Simulation summary

dissociative electron capture by gaseous ScH2 to give ScH + H⁻ by B2GP-PLYP-D3(BJ)//ωB97X-D3(BJ) (remark: not checked against measurements; a ground state's spin is unsure) → thermochemical threshold energy at 0 K 2.21 eV
reaction Sc(acac)3* → Sc(acac)2* + acac* on Sc/Si-terminated ScSi(010) (axes c < a < b), acac: acetylacetonate by rev-vdW-DF2 (remark: this method missed its lab check; the program warned about an electronic state) → activation barrier from the adsorbed reactant 0.88 eV, energy of the transition state relative to the gas-phase reactant -4.54 eV